Simulation summary

| formula | case | theory | remark | quadrupole coupling C_Q of ¹⁷O [MHz] | field-gradient asymmetry η |
|---|---|---|---|---|---|
| a-InGaZnO4 | O atom (of a hydroxyl; neighbours Zn at 2.04 Å (which has 4 O), Zn at 2.09 Å (5 O), In at 2.15 Å (6 O); H at 0.987 Å; 0.99 Å from the defect) at interstitial H (charge +1; as a hydroxyl; nearest metals Zn at 2.4 Å, Zn at 2.5 Å, Zn at 2.6 Å, In at 2.7 Å and Zn at 2.9 Å) | r2SCAN | such values missed their lab check; a learned potential made the glass; includes a lasting rearrangement of the glass | -5.14 | 0.62 |